Calculated properties

Formula	Space group	System	Functional	Calculated band gap [eV]
Co1 Ga1 Ni2	No. 123	ε_[001] = -1%, uniaxial	PBEsol+DMFT	0.00
Ag1 Ga3 La2	No. 156	at 1.5 GPa	HSE06	0.00